{"compound": "ordered InSe0.5S0.5", "space_group": "No. 31", "method": "PBEsol+D3", "E_mix (ref. InS and InSe, both Pnnm) [meV/atom]": 8.675}